Q: What does one-shot HSE06 on r²SCAN+rVV10 orbitals and geometries give for an unsupported (101) nanosheet comprising 6 cationic layers of t-Hf0.5Zr0.5O2 (P42/nmc) (3.6 × 3.6 × 5.2 Å indexing cell, Hf,Zr alternating planes, bare, 2 Sm_Hf with 1 V_O per 45 Å² cell, surface-cation-layer dopants) (remark: the same calculation in r2SCAN+rVV10 missed its lab check; the doped film is only metastable; the doped film is only metastable with the dopants in the middle; includes a rearrangement of a face with the dopants in the middle)?
A: The Sm dopant segregation energy from the center of the film (negative favors segregation) is -0.817 eV per Sm.

Q: What does r²SCAN+rVV10 give for a free-standing (110) film of 6 cation layers cut from rutile (P42/mnm) TiO2 (2×1 cell, bare, doped with 2 Sm for Ti and 1 O vacancy per 38 Å² cell, dopants in the outermost cation layer) (remark: this method missed its lab check; includes a lasting rearrangement of the host)?
A: The Sm dopant segregation energy from the center of the film (negative favors segregation) is -0.449 eV per Sm.